Calculated properties

| Formula | Space group | System | Functional | Remark | Result | experiment |
|---|---|---|---|---|---|---|
| (100)-oriented IrCoGeSi surface | P21 | 13.9 Å film | PBE | - | nearest-neighbor distance averaged over all atoms 2.344 Å; distance between the top and bottom atomic planes of the slab 13.14 Å; smallest interatomic separation 2.276 Å | - |
| (010)-oriented NbMo surface | Cmmm | 6.9 Å film | PBE | - | nearest-neighbor distance averaged over all atoms 2.738 Å; distance between the top and bottom atomic planes of the slab 4.596 Å; smallest interatomic separation 2.673 Å | - |
| molybdenum | - | Pb on a lattice site, 1 in 32 | PBE | doubtful: it includes the strain energy of another functional's geometry | ΔE_sub 2.26 eV | - |
| 1T-hafnium disulfide | P-3m1 | free-standing 2D crystal, 4 layers | PBE+D3(BJ) | - | electron affinity (EA) 5.22 eV | - |
| manganese telluride | P63/mmc | neutral interstitial C atom, 32-atom cell | r2SCAN+rVV10 | not the ground state | D(E) averaged from about 0.4 eV below to about 0.4 eV above E_F 0.491 states/eV per atom; electron spin polarization in an energy window around E_F 4.90 %; total spin magnetic moment of the cell 65.52 Bohr magnetons; largest on-site spin moment 4.044 Bohr magnetons | - |
| Fe2PtNi | Pmmm | - | EAM (force field) | - | frequency of the lowest Γ-point optical mode (negative values denote imaginary frequencies) 92.63 1/cm | - |
| AgAl | R-3m | (11-20) surface, 5.8 Å film | PET-OMat-S (machine-learned potential) | - | surface energy σ 0.80 J/m^2 | - |
| ZrOS | P213 | (001) surface, 5.7 Å film | PBEsol | - | nearest-neighbor distance averaged over all atoms 2.112 Å; distance between the top and bottom atomic planes of the slab 4.307 Å; smallest interatomic separation 1.903 Å | - |
| (11-20)-oriented BAlAsSb surface | P3m1 | 5.6 Å film | PBEsol | - | nearest-neighbor distance averaged over all atoms 2.172 Å; distance between the top and bottom atomic planes of the slab 4.709 Å; smallest interatomic separation 1.720 Å | - |
| W2MoN3 | Cm | (010) surface, 8.6 Å film | PBE | - | surface energy σ 1.74 J/m^2 | - |
| In3Al6CN8 | P1 | far pair | r2SCAN | - | minimum C–C separation 4.599 Å | - |
| Sc2AlN3 | C2/m | - | r2SCAN | - | ΔE_f -1.87 eV per atom | - |
| TeSe5 | P1 | neutral missing Se atom (site 1 of 5), 30-atom cell, Te-rich | PBEsol+D3(BJ) | doubtful: it includes the strain energy of another functional's geometry | formation enthalpy 1.88 eV | - |
| TlGaSeTe | R3m | - | PBE+D3(BJ) | doubtful | D(E) averaged from about 0.2 eV below to about 0.2 eV above E_F 0.094 states/eV per atom | - |
| Mo3WSi8 | Immm | (010) surface, 11.8 Å film | CHGNet 0.3.0 (machine-learned potential) | - | surface energy σ 0.63 J/m^2 | - |
| Ga4As3P | P-43m | - | PBEsol+D3(BJ) | - | volume per atom 21.8 A^3/atom | - |
| Fe4Ni | I4/mmm | - | EAM (force field) | - | bulk elastic modulus 202 GPa | Fe0.8Ni0.2 (alloy, ε (hcp), P63/mmc): bulk modulus = 171.8 GPa (high-pressure phase, extrapolated to zero pressure, diamond-anvil XRD) |
| (110)-oriented thallium iodide surface | Fm-3m | 7.6 Å film | PET-MAD-S 1.6 (machine-learned potential) | - | surface energy σ 0.20 J/m^2 | - |
| Y2SSe2 | P-6m2 | neutral missing Y atom (6-fold site), under -1% of biaxial strain in the (0001) plane (on the ordered crystal's own axes), 35-atom cell, from the pure elements | PBEsol | - | formation enthalpy 6.29 eV | - |
| Ir2CoAl | P-3m1 | - | LDA | - | D(E) averaged from about 0.4 eV below to about 0.4 eV above E_F 0.900 states/eV per atom; largest on-site spin moment 1.613 Bohr magnetons | - |
| ReWS4 | Pm | - | PBE | doubtful: it includes the strain energy of another functional's geometry | ΔE_f -0.52 eV per atom | - |
| (100)-oriented Na2CdSnTe4 surface | I-42m | 8.2 Å film | PBEsol | - | theoretical electronic band gap 1.08 eV | - |
| B2 LuAu | Pm-3m | (110) surface, 14.8 Å film | LDA (VWN) | doubtful: it includes the strain energy of another functional's geometry | surface energy σ 1.29 J/m^2 | - |
| SnSi2 | P-3m1 | B substituting for Si (next to 1 Si and 3 Sn), 1 in 16 | revPBE | doubtful | ΔE_sub 0.63 eV | - |